First-principles data

HCOOH* → CHOH* + O* on Rh(111) precovered with 3.0 PF$_{3}$/nm² (cell cross-section 1.01 nm^2) was studied in r2SCAN+rVV10//rev-vdW-DF2 (remark: the same calculation in rev-vdW-DF2 missed its lab check on clean surfaces' barriers; the barrier may be too high, as the path starts above the reactants' lowest state; the slab's lower magnetic state isn't used; the clean surface's value is doubtful), where its ΔE$_{TS}$ relative to the clean surface (gas-phase reference for both) equals -0.08 eV.

an extra W atom in organosilicate glass (SiCOH) with two methyl groups to three Si (charge +1, mean over cells) was studied in r2SCAN+rVV10 on r2SCAN geometries (remark: not checked against measurements; the glass is a bond-switching model; a saddle is unconfirmed; a lower path may be missing), where its E$_{m}$ (10 Å, from lowest-energy site) equals 3.23 eV.

Within HSE06, C on Al's site next to Ca on Al's site in alpha-Al2O3 (R-3c) (charge -1, spin 1/2, about C1 symmetry, nucleus: O with 1 C at 1.34 Å, 2 Al at 1.89 to 2.10 Å and 1 Ca at 2.11 Å, 1.34 Å from the atom with the most spin) is found to have an integrated p spin density inside the atomic PAW sphere of 0.046 electrons.

Within r2SCAN molecular dynamics, the recoil ejection of HfBr from the surface of initially bare monoclinic HfO2(-111), then modified (O replaced by 2 Br: 0.8 per nm²) (kick along the outward normal to the group HfBr as a whole with ligands that it shared with its neighbours, which has 6 Hf-O and 1 Br-Hf bonds to the surface and whose Hf lies 2.67 Å below the highest atom, 1.31 nm² cell at 0 K, one trajectory after a recoil of 20.61 eV, the departing fragment being the kicked atoms with any ligands that hung on them, less any that have broken away) is found to have a surface-ward force on the departing fragment at 120.48 fs of 3.49 eV/Å, a surface-ward force on the departing fragment at 143.96 fs of 1.03 eV/Å, a surface-ward force on the departing fragment at 170.73 fs of 1.74 eV/Å, a surface-ward force on the departing fragment at 199.67 fs of 2.15 eV/Å, a surface-ward force on the departing fragment at 229.71 fs of 0.37 eV/Å and a surface-ward force on the departing fragment at 262.84 fs of -0.37 eV/Å.

Within RPBE//rev-vdW-DF2, the surface reaction SiH$_{2}$Cl$_{2}$* → SiH$_{2}$Cl* + Cl* on silicon-terminated NbSi$_{2}$(10$\bar{1}$2) precovered with 7.8 CH$_{3}$/nm² (cell cross-section 1.53 nm^2) (remark: not checked against measurements; the surface itself rearranges; it may split as it lands; the layer rearranges into a higher form than its reference, and a lower one may exist; may include a further rebuilding of the surface) is found to have a ΔE of reaction with adsorbates at infinite separation of 0.64 eV.

Within HSE06, antisite Se on the Zn sublattice (SeZn) in ZnSe (zinc selenide) (total magnetic moment 0 μB for q = +2 and 1 μB for q = +1) (remark: such energies were too low in their lab check) is found to have a vertical emission energy for radiative electron capture at charge state +2 of 1.27 eV and a vertical absorption energy for exciting a valence band electron to the defect at charge +2 of 1.15 eV.

F on O's site next to Hf on Zr's site in monoclinic ZrO2 (P21/c) (charge 0, spin 1/2, on the O site with 3 Zr at a mean 2.09 Å, about C1 symmetry, nucleus: Zr with 7 O at 2.04 to 2.28 Å, 3.37 Å from the atom with the most spin) was studied in HSE06 (remark: not checked against measurements), where its ⁹¹Zr quadrupole coupling constant C$_{Q}$ equals -21.2 MHz and its asymmetry parameter of the electric-field-gradient (EFG) tensor equals 0.31.

Within r2SCAN, a Ga atom (bonded to 4 O; 3.57 Å from the defect) at an O vacancy holding one H (charge +1; as H on metal; the missing O was bonded to 1 Ga and 3 Zn; nearest metals Zn at 1.8 Å, Zn at 1.8 Å, Zn at 2.7 Å, Zn at 2.9 Å and Ga at 2.9 Å) in a-In–Ga–Zn–O with cation ratio In:Ga:Zn = 1:3:6 (remark: such values missed their lab check; a learned potential made the glass; includes a lasting rearrangement of the glass; the sign means little, as η is near 1) is found to have a C_Q (e²qQ/h) of ⁷¹Ga of 20.2 MHz and an EFG tensor asymmetry of 0.95.

Within HSE06 (relaxed in HSE06), oxygen interstitial defect in a-In-Zn-O, In/Zn = 5/1 (remark: a learned potential made the glass; not checked against measurements, and a related check on crystals missed) is found to have a σ(U) over sites of 0.46 eV.

the reaction BH3* → BH2* + H* on Ir(111) precovered with 7.8 Cl per nm² (1.03 nm² cell) was studied in harmonic transition-state theory on rev-vdW-DF2 (remark: this method missed its lab check on clean surfaces' barriers; the search may have missed a lower arrangement of the layer; any barrier to entering the layer is left out; the saddle is mainly another motion than the bond's breaking; further bonds break past the saddle), where its log10(s$_{r}$) at 300 °C, with s$_{r}$ the reactive sticking coefficient without blocking by the layer equals 0.0.

A B–O defect pair (B$_{Ge}$–O$_{i}$) in zinc blende Si$_{0.5}$Ge$_{0.5}$ (an ordered alloy, charge -1, Cs symmetry, local vibrational mode: the 2nd highest of 11) was studied in r2SCAN, where its KE(defect B)/KE(mode) equals 0.60, its fraction of the mode's kinetic energy on a Si atom 1.59 Å from the defect's O atom equals 0.34, its KE(defect O)/KE(mode) equals 0.05 and its vibration angle of the defect's B atom from a ⟨111⟩ direction equals 5 deg.

Within HSE06, O interstitial near the interfaces of Hf$_{0.5}$Zr$_{0.5}$O$_{2}$ on SiO$_{2}$ on Si(001) (1.7 Å into the amorphous Hf0.5Zr0.5O2 from interface 2, the first interface of SiO2 with Hf0.5Zr0.5O2, bonded to 1 Si + 1 Zr at charge -2, Fermi level at the VBM of Si, against O2 molecules) (remark: one site in one model; the defect moves or rebonds away from this site; not checked against measurements) is found to have a defect formation energy E$_{f}$ for q = -2 of -1.97 eV.

Within rev-vdW-DF2, the band of the O-H stretch of OH bonded to Si (2 modes per cell) at the reacting site after the step La-O-H* + HfCl4 → La-O-HfCl3* + HCl (earlier: LaCp3 binds at O-H and loses Cp as CpH, then H2O replaces the grafted group's Cp with OH, releasing CpH (twice)) on Q³ α-cristobalite SiO$_{2}$(101) surface (4.9 SiOH nm⁻²) (supercell cross-section 1.6 nm²) (remark: not checked against measurements; the product may have lower forms) is found to have an infrared band strength per cell for out-of-plane polarisation of 17 km/mol.

Within HSE06 on r2SCAN geometries, an O atom (bonded to 2 Ga and 1 Zn at 1.84 to 1.93 Å) in a-In–Ga–Zn–O with cation ratio In:Ga:Zn = 1:2:1 (undefected host, quenched structure no. 5) (remark: such values missed their lab check; a learned potential made the glass) is found to have a NQCC C_Q for ¹⁷O of 6.35 MHz.

Within PBEsol, a He interstitial (He$_{i}$) in c-boron nitride (most stable configuration on the diffusion path) (remark: not checked against measurements) is found to have an Ω$_{rel}$ at q = 0 of 4.0 Å^3.

Mn in place of Si at the (113) twin boundary in C54-phase TiSi$_{2}$ (1.4 solute atoms per nm², axes named a < b < c) was studied in LAK + Landauer transport (remark: the same calculation in r2SCAN missed its lab check on pure metals' clean boundaries; the solute changed the boundary's structure; may not be converged), where its added area-specific resistance vs. the undoped boundary equals 0.31 fΩ m², its RA equals 1.97 fΩ m², its ⟨R⟩, average electron reflection probability equals 54.4 % and its area-normalized Landauer conductance equals 0.2755 ×10¹⁵ S/m².

an O vacancy with added N near the interface of amorphous Al2O3 on monolayer MoS2 (1.5 Å into the amorphous Al2O3 from interface 1) was studied in HSE06+D3(BJ) (remark: one site in one model; the defect moves or rebonds away from this site; its depth differs with its charge), where its net spin moment, q = +2 equals 1 μ_B, its d$_{min}$ of the N atom (bond to S, q = +2) equals 1.558 angstrom, its atomic charge of N in the intrinsic atomic orbital basis, charge state +2 equals -0.72 e and its Hirshfeld spin population of the most spin-polarized atom, N, charge state +2 equals 0.55 μ_B.

Ge substituting for Si at the 90° Shockley partial in Si (silicon) (Fd$\bar{3}$m) (Burgers vector 1/6⟨112⟩, line along ⟨110⟩, glide plane (111), core structure: glide set, with the single-period reconstruction, one defect per 15.4 Å of line) was studied in dielectric-dependent r2SCAN hybrid on r2SCAN geometries (remark: the same calculation in r2SCAN missed its lab check), where its segregation energy to the dislocation for charge state 0, sign chosen so that positive means attraction equals 0.09 eV.

Within optB88-vdW//rev-vdW-DF2, the reaction NiCp(NO)* → Ni(Cp)* + NO* on Al/Ni-terminated NiAl(110) precovered with 3.0 (Cp) per nm² (cell cross-section 1.64 nm^2) (remark: the same calculation in rev-vdW-DF2 missed its lab check on clean surfaces' barriers) is found to have an energy barrier for the surface reaction from the adsorbed initial state of 0.87 eV.

a freestanding ($\bar{1}$11)-oriented monoclinic ZrO$_{2}$ (P21/c) thin film with a thickness of 6 cation layers (La-doped in the first subsurface cation layer, 2 La on Zr sites and 1 oxygen vacancy per 44 Å², unpassivated) was studied in r2SCAN+rVV10 (remark: not checked against measurements; includes a move of the O vacancy to the surface), where its La solution energy with hexagonal La$_{2}$O$_{3}$ as reactant and monoclinic ZrO$_{2}$ as product equals 0.534 eV per La and its doping-induced shift of the dopant-side vacuum level relative to the far-side vacuum level equals -0.02 eV.

Within r2SCAN, an In atom (bonded to 6 O at 2.10 to 2.28 Å) (the lower in coupling of 2 such) in non-crystalline In$_{2}$O$_{3}$ (undefected host, quenched structure no. 7) (remark: such values missed their lab check, which had only other elements; a learned potential made the glass) is found to have an indium-115 quadrupolar coupling C_Q of -162 MHz and an EFG tensor asymmetry of 0.77.

The reaction H(g) → H(surface) on (110) surface of rutile SnO$_{2}$, bare before adsorption, with 9.3 H per square nanometre (1.29 nm^2 surface supercell) was studied in r2SCAN+rVV10 (remark: not checked against measurements; a rebuilt layer, which a real surface needn't reach; sensitive to the slab's thickness), where its mean differential reaction energy over the range from zero to this coverage equals -2.89 eV.

Interstitial Mo in zinc-blende GaAs (F-43m) (net spin 1 μB at charge +1 and 0 μB at charge 0) was studied in r2SCAN (remark: such barriers missed their lab check, and real ones can be far lower), where its classical activation energy for electron capture at charge +1, from the CC diagram equals 0.06 eV, its Marcus barrier for electron capture in charge state +1 equals 0.05 eV and its non-radiative hole-capture barrier by Marcus theory, starting from charge state 0 equals 0.36 eV.

Within r2SCAN+rVV10, a single Co adatom on Mo(110) under 3% of biaxial compression (remark: not checked against measurements; functionals disagree on its spin) is found to have a lowest hopping diffusion barrier of 0.364 eV.